With DD-r2SCANH, we obtain for trigonal LiYSe2 (space group P3m1) a calculated bandgap of 3.50 eV.

Calculations on monoclinic HfZr2WN4 (space group P2/m) with HSE06 yield a calculated bandgap of 0.00 eV.

With HISS, we obtain for rhombohedral LaNi2Ga (space group R-3m) a calculated bandgap of 0.00 eV.

With PBEsol, we obtain for tetragonal BiAlO2S (space group P4mm) a calculated bandgap of 2.07 eV.

With LDA, we obtain for tetragonal Y4InZn (space group P4/mmm) a calculated bandgap of 0.00 eV.

Calculations on cubic ScInF6 (space group Fm-3m) with DD-r2SCANH yield a calculated bandgap of 12.25 eV.

With AM05, we obtain for cubic NaLuRuH6 (space group F-43m) ([110]–[001] shear strain: +6.75%) a calculated bandgap of 2.52 eV.

With PBEsol, we obtain for Nb2Mo3 (space group I4/mmm) a calculated bandgap of 0.00 eV.

With HSEsol, we obtain for orthorhombic Sr2MnO3 (space group Immm) a calculated bandgap of 0.00 eV.

With PBEsol, we obtain for tetragonal RbIn2ClBr2 (space group I4/mmm) a calculated bandgap of 1.50 eV.

With HSE06, we obtain for orthorhombic MgSnO3 (magnesium metastannate) (space group Cmcm) a calculated bandgap of 3.72 eV. When MgSnO3 (phase not stated) is measured, the optical gap is 3.38 eV (film, direct allowed, spray-deposited from 1:1 Mg:Sn solution, annealed at 500 C, Tauc plot).

Calculations on H6O2ICl (space group R3m) (-1% biaxial strain in the (0001) plane) with HSE06+D3 yield a calculated bandgap of 5.63 eV.

Calculations on rhombohedral TlPbTeBr (space group R3m) with DSH yield a calculated bandgap of 1.54 eV.

With HSE06, we obtain for tetragonal MgPd2Ag (space group P4/mmm) a calculated bandgap of 0.00 eV.

With HSE06, we obtain for monoclinic SrGe2Br3Cl3 (space group Cm) (remark: doubtful: the cells may differ in a second way, such as a distortion that only some of them made, so their differences needn't come from the stated change) a calculated bandgap of 3.41 eV.

Calculations on hexagonal PbSe (lead monoselenide) (space group P63mc) with HSE06 yield a calculated bandgap of 0.37 eV. Experiment gives PbSe (Fm-3m) a band gap of 0.28 eV (300 K).

With PBEsol, we obtain for orthorhombic GaBNP (space group Pmc21) (-3.6% axial strain in the [100] direction) a calculated bandgap of 0.00 eV.

With HSE06, we obtain for monoclinic Mg2Ge2PSb3 (space group C2) a calculated bandgap of 1.20 eV.

Calculations on trigonal ZrHfMo (space group P3m1) with WC yield a calculated bandgap of 0.00 eV.

Calculations on tetragonal YAg2In (space group I4/mmm) with TM yield a calculated bandgap of 0.00 eV.

Calculations on orthorhombic AgSn (space group Pmma) with PBEsol+D3(BJ) yield a calculated bandgap of 0.00 eV.

With HSE06+D3(BJ), we obtain for trigonal Ga4Te3Se (space group P3m1) (external pressure of 3 GPa) a calculated bandgap of 0.55 eV.

With r²SCAN, we obtain for smithsonite (ZnCO3) (space group R-3c) (-2% biaxial strain in the (11-20) plane) a calculated bandgap of 4.39 eV.

Calculations on hexagonal InPd (space group P63/mmc) with HSE06 yield a calculated bandgap of 0.00 eV. When InPd (B2, Pm-3m) is measured, the band gap is 0 eV (a metal, no gap).